DFT results

| Crystal | Space group | Case | Functional | Remark | Result |
|---|---|---|---|---|---|
| TaGaF₆ | Fm-3m | - | PBEsol | - | atomic volume 22.6 Å³ per atom |
| Hg₄SnPb₃S₄ | P3m1 | - | PBEsol | - | bulk modulus K 30 GPa |
| MgCd2ZnTe4 | R3m | - | HSE06 | - | theoretical energy band gap 1.78 eV |
| Ga₃PAsSb | Imm2 | - | HSE06 | - | theoretical minimum direct energy gap 1.065 eV |
| GaAlSSe₂ | Cc | -4.5% equibiaxial strain in (001), other strain components zero | PBEsol | - | lowest zone-centre optic mode frequency (negative when imaginary) 59.04 cm^-1 |
| NbPtAl₂ | P4/mmm | uniaxial [001] strain of +0.75% | HSE06 | without LO-TO splitting | highest-frequency Γ mode without LO–TO splitting 344 cm^-1 |
| MgTa₃B₈ | P6/mmm | - | rev-vdW-DF2 | doubtful: it includes the strain energy of another functional's geometry | E_f -0.57 eV per atom |
| CsCdCuSe2 | Cmme | - | PET-OMat-S (machine-learned potential) | - | bulk modulus K 16 GPa |